Calculated properties

| formula | space group | case | method | distance from Sb to its nearest atom (at the core) [Å] | Löwdin charge of Sb (at the core) [e] | distance of its best site from the core's centre [Å] | excess Voronoi volume of its best site in the clean core [%] |
|---|---|---|---|---|---|---|---|
| Ir | Fm-3m | Sb on Ir's site at the 1/2⟨110⟩ edge dislocation, Burgers vector 1/2⟨110⟩, line along ⟨112⟩, glide plane (111), one defect per 9.4 Å of line | GGA-PBEsol | 2.56 | 0.12 | 2.2 | 6.9 |